Formula, System, Functional, Remark, ¹⁷O quadrupole coupling constant (C_Q) [MHz], Electric-field-gradient (EFG) asymmetry η
a-InGaZnO4 cooled at a rate of 270 × 10¹² K/s, "O atom (of a hydroxyl; neighbours Ga at 1.96 Å (which has 5 O), Ga at 1.99 Å (5 O); H at 0.982 Å; 0.98 Å from the defect) at interstitial H (charge -1; as a hydroxyl; nearest metals Ga at 2.6 Å, Zn at 2.6 Å, Ga at 2.7 Å, Zn at 2.7 Å and In at 3.0 Å)", HSE06 on r2SCAN geometries, "such values missed their lab check; a learned potential made the glass; it may ionize in a larger cell; metals trap two of the electrons, and in HSE06 such forms are almost never as stable as charge +1; includes a lasting rearrangement of the glass; the sign means little, as η is near 1", -4.95, 0.97